hexagonal OsHfP in P-62m / r²SCAN (remark: not checked against measurements; the lattice has imaginary phonons at 295 K in one or more functionals) / share of the projected density of states at the Fermi level (Hf s orbitals) 1 % / share of the projected density of states at the Fermi level (Hf p orbitals) 1 % / share of the projected density of states at the Fermi level (Hf d orbitals) 42 % / share of the projected density of states at the Fermi level (Os s orbitals) 2 % / share of the projected density of states at the Fermi level (Os p orbitals) 2 % / share of the projected density of states at the Fermi level (Os d orbitals) 39 %